Simulation summary

We ran r2SCAN on Ti4Ir3Pd in Pmma and found that its Fermi-level DOS projected onto Ti 3d orbitals (per eV per Ti atom) is 1.14, its Fermi-level DOS projected onto Ir 5d orbitals (per eV per Ir atom) is 0.33 and its Fermi-level DOS projected onto Pd 4d orbitals (per eV per Pd atom) is 0.32.

When SrNiPtGe2 in I-4m2, no. 119 is calculated with r2SCAN, the Fermi-level DOS projected onto Sr 4d orbitals (per eV per Sr atom) is 0.43, the Fermi-level DOS projected onto Ni 3d orbitals (per eV per Ni atom) is 0.88, the Fermi-level DOS projected onto Pt 5d orbitals (per eV per Pt atom) is 0.45, the Fermi-level DOS projected onto Ge 4s orbitals (per eV per Ge atom) is 0.052 and the Fermi-level DOS projected onto Ge 4p orbitals (per eV per Ge atom) is 0.44.

We ran r2SCAN on Fe6RhIr3 in P21/m and found that its mean atomic volume is 13.2 Å³/atom.

When Y4MgNi in F-43m, no. 216 is calculated with r2SCAN, the site-projected magnetic moment of Mg is 0.04 μ_B.

We ran r²SCAN+rVV10 shifted to the HSE06 gap on C14H16O3S in P-1, no. 2 and found that its direct absorption onset at α = 1 μm⁻¹ is 4.40 eV, its theoretical absorption onset relative to the band gap is 0.04 eV, its direct absorption onset at α = 10 μm⁻¹ is 4.45 eV, its α at 589 nm (direct transitions only) is 0.00 per μm and its ideal solar cell efficiency for a 0.5 μm thick absorber with direct absorption only is 0.0 %.

When Sc4Sb2N in I4/mmm is calculated with r2SCAN, the reflectivity at 450 nm is 33 %, the reflectivity at 550 nm is 30 %, the reflectivity at 633 nm is 29 % and the reflectivity at 650 nm is 29 %.

When SrSe2 in Pnma, no. 62 is calculated with r²SCAN + SOC, the valence-band spin-splitting energy is 0.00 meV, the valence-band spin-splitting constant is 0.00 eV Å, the conduction-band spin splitting is 0.00 meV and the coefficient α of the linear-in-k spin splitting in the conduction band is 0.00 eV Å.

We ran r2SCAN on YAg3Se3 in P-31m and found that its minimum silver–selenium bond distance d_min is 2.69 Å and its minimum yttrium–selenium bond distance d_min is 2.89 Å.